Simulation summary

Calculations on amorphous BN (sp²-bonded) containing one interstitial Mg atom (charge 0, mean over cells) with r2SCAN+rVV10 on r2SCAN geometries (remark: not checked against measurements; the glass is a bond-switching model; may be too low, as a lower state was found) yield a barrier to diffuse 10 Å from its lowest-energy site of 2.68 eV. Calculations on a single Na impurity atom in glassy SiOₓ with x = 1.5 (charge +1, mean over cells) with DD-PBE0 on r2SCAN geometries (remark: not checked against measurements; the glass is a bond-switching model) yield a barrier to diffuse 10 Å from its lowest-energy site of 0.41 eV. With r2SCAN, we obtain for one Na interstitial in porous carbon-doped oxide (SiCOH) with a methyl-to-Si ratio of 2/3 (charge 0, mean over cells) (remark: not checked against measurements; the glass is a bond-switching model) a barrier to diffuse 10 Å from its lowest-energy site of 0.24 eV. With r2SCAN+rVV10 on r2SCAN geometries, we obtain for a single Al impurity atom in glassy SiOₓ with x = 1.75 (charge 0, mean over cells) (remark: not checked against measurements; the glass is a bond-switching model) a barrier to diffuse 10 Å from its lowest-energy site of 2.26 eV. With HSE06 on r2SCAN geometries, we obtain for Mo interstitial in a-SiOCN with 11% H (charge 0, mean over cells) (remark: not checked against measurements; the glass is a bond-switching model; a lower path may be missing; an electronic state is unsure) a barrier to diffuse 10 Å from its lowest-energy site of 2.93 eV. With HSE06 on r2SCAN geometries, we obtain for an extra Na atom in amorphous SiO2 with one OH group to six Si (charge +1, mean over cells) (remark: not checked against measurements; the glass is a bond-switching model) a barrier to diffuse 10 Å from its lowest-energy site of 0.54 eV. Calculations on an extra Ga atom in organosilicate glass (SiCOH) with one methyl group to each Si (charge +1, mean over cells) with PBEsol on r2SCAN geometries (remark: not checked against measurements; the glass is a bond-switching model) yield a barrier to diffuse 10 Å from its lowest-energy site of 0.78 eV. With HSE06 on r2SCAN geometries, we obtain for one Ru interstitial in porous carbon-doped oxide (SiCOH) with a methyl-to-Si ratio of 2/3 (charge +1, mean over cells) (remark: not checked against measurements; the glass is a bond-switching model; a saddle is unconfirmed) a barrier to diffuse 10 Å from its lowest-energy site of 0.77 eV. Calculations on an extra K atom in silicon-rich hydrogenated amorphous silicon nitride (SiN:H) with 13% H (charge +1, mean over cells) with PBEsol on r2SCAN geometries (remark: not checked against measurements; the glass is a bond-switching model; a lower path may be missing) yield a barrier to diffuse 10 Å from its lowest-energy site of 5.39 eV. Calculations on Ru interstitial in a-Y2Si2O7 (charge 0, mean over cells) with r2SCAN+rVV10 on r2SCAN geometries (remark: not checked against measurements; a learned potential made the glass; a saddle is unconfirmed) yield a barrier to diffuse 10 Å from its lowest-energy site of 2.68 eV. Calculations on an added Mo atom in organosilicate glass (SiCOH), methyl-to-silicon ratio 2:3 (charge +1, mean over cells) with HSE06 on r2SCAN geometries (remark: not checked against measurements; the glass is a bond-switching model; an electronic state is unsure; a lower path may be missing; a saddle is unconfirmed) yield a barrier to diffuse 10 Å from its lowest-energy site of 1.90 eV. With HSE06 on r2SCAN geometries, we obtain for an interstitial lanthanum impurity in amorphous hydrogenated carbon (a-C:H, 36% H) (charge 0, mean over cells) (remark: not checked against measurements; the glass is a bond-switching model; a lower path may be missing; charge or spin leaves the guest in some cells) a barrier to diffuse 10 Å from its lowest-energy site of 2.77 eV. Calculations on a single Na impurity in organosilicate low-k glass (SiCOH) with one methyl group for each three Si (charge 0, mean over cells) with r2SCAN (remark: not checked against measurements; the glass is a bond-switching model; charge or spin leaves the guest in some cells) yield a barrier to diffuse 10 Å from its lowest-energy site of 0.47 eV. With r2SCAN+rVV10 on r2SCAN geometries, we obtain for Sb interstitial in a-Al2O3 (charge +1, mean over cells) (remark: not checked against measurements; a learned potential made the glass; a lower path may be missing) a barrier to diffuse 10 Å from its lowest-energy site of 4.65 eV. With DD-PBE0 on r2SCAN geometries, we obtain for an extra Al atom in low-density amorphous SiO2 (charge 0, mean over cells) (remark: not checked against measurements; the glass is a bond-switching model) a barrier to diffuse 10 Å from its lowest-energy site of 2.68 eV. With r2SCAN+rVV10 on r2SCAN geometries, we obtain for Ga interstitial in a-Si4O5N2 (charge 0, mean over cells) (remark: not checked against measurements; a learned potential made the glass; charge or spin leaves the guest in some cells; a lower path may be missing) a barrier to diffuse 10 Å from its lowest-energy site of 3.02 eV. Calculations on an added zinc atom in densified amorphous SiO2 (charge 0, mean over cells) with PBEsol on r2SCAN geometries (remark: not checked against measurements; the glass is a bond-switching model) yield a barrier to diffuse 10 Å from its lowest-energy site of 1.44 eV. With r2SCAN+rVV10 on r2SCAN geometries, we obtain for an extra Ga atom in amorphous InGaZnO4 (charge +3, mean over cells) (remark: not checked against measurements; a learned potential made the glass) a barrier to diffuse 10 Å from its lowest-energy site of 2.87 eV. Calculations on Na interstitial in a-InGaZnO4 (charge +1, mean over cells) with HSE06 on r2SCAN geometries (remark: not checked against measurements; a learned potential made the glass) yield a barrier to diffuse 10 Å from its lowest-energy site of 2.08 eV. With HSE06 on r2SCAN geometries, we obtain for Tl interstitial in a-SiO2 (charge +1, mean over cells) (remark: the same calculation in r2SCAN missed its lab check; a learned potential made the glass) a barrier to diffuse 10 Å from its lowest-energy site of 0.93 eV. Calculations on an interstitial Ru atom in a-SiC:H with 42% H (charge 0, mean over cells) with PBEsol on r2SCAN geometries (remark: not checked against measurements; the glass is a bond-switching model) yield a barrier to diffuse 10 Å from its lowest-energy site of 3.84 eV. Calculations on an extra aluminum atom in CH2-bridged organosilicate glass (SiCOH) with a CH2 bridge fraction of 0.25 (charge 0, mean over cells) with PBEsol on r2SCAN geometries (remark: not checked against measurements; the glass is a bond-switching model) yield a barrier to diffuse 10 Å from its lowest-energy site of 2.09 eV. Calculations on Na interstitial in a-TiO2 (charge +1, mean over cells) with HSE06 on r2SCAN geometries (remark: not checked against measurements; a learned potential made the glass) yield a barrier to diffuse 10 Å from its lowest-energy site of 2.43 eV. Calculations on a single Pb impurity atom in fluorosilicate glass (FSG) (SiOF) with 7% F (charge +1, mean over cells) with DD-PBE0 on r2SCAN geometries (remark: not checked against measurements; the glass is a bond-switching model) yield a barrier to diffuse 10 Å from its lowest-energy site of 1.25 eV. With HSE06 on r2SCAN geometries, we obtain for an interstitial Cu solute atom in hydrogenated amorphous silicon carbonitride SiCN:H (21% H) (charge 0, mean over cells) (remark: not checked against measurements; the glass is a bond-switching model; charge or spin leaves the guest in some cells; the guest binds to a flaw of the glass in some cells; may be too low, as a lower state was found) a barrier to diffuse 10 Å from its lowest-energy site of 1.61 eV. Calculations on an extra Mo atom in amorphous In2O3 (charge +6, mean over cells) with r2SCAN (remark: not checked against measurements; a learned potential made the glass; a saddle is unconfirmed; a lower path may be missing) yield a barrier to diffuse 10 Å from its lowest-energy site of 5.44 eV. Calculations on an extra Cu atom in borophosphosilicate glass with 3 B and 2 P per 14 Si (charge +1, mean over cells) with DD-PBE0 on r2SCAN geometries (remark: not checked against measurements; the glass is a bond-switching model; a lower path may be missing) yield a barrier to diffuse 10 Å from its lowest-energy site of 1.80 eV. With DD-PBE0 on r2SCAN geometries, we obtain for Ir interstitial in a-HfSiO4 (charge 0, mean over cells) (remark: not checked against measurements; a learned potential made the glass) a barrier to diffuse 10 Å from its lowest-energy site of 2.22 eV. Calculations on Ru interstitial in a-Hf2Si2O5N2 (charge +1, mean over cells) with PBEsol on r2SCAN geometries (remark: not checked against measurements; a learned potential made the glass; an electronic state is unsure; a lower path may be missing) yield a barrier to diffuse 10 Å from its lowest-energy site of 2.66 eV. With PBEsol on r2SCAN geometries, we obtain for an interstitial Rh solute atom in hydrogenated amorphous silicon carbonitride SiCN:H (39% H) (charge 0, mean over cells) (remark: not checked against measurements; the glass is a bond-switching model) a barrier to diffuse 10 Å from its lowest-energy site of 1.71 eV. With HSE06 on r2SCAN geometries, we obtain for a single Cu interstitial in silicon-rich amorphous SiN:H with 13% H content (charge 0, mean over cells) (remark: not checked against measurements; the glass is a bond-switching model; the guest binds to a flaw of the glass in some cells) a barrier to diffuse 10 Å from its lowest-energy site of 1.22 eV. Calculations on Ag interstitial in a-SiO2 (charge 0, mean over cells) with PBEsol on r2SCAN geometries (remark: not checked against measurements; a learned potential made the glass) yield a barrier to diffuse 10 Å from its lowest-energy site of 0.52 eV.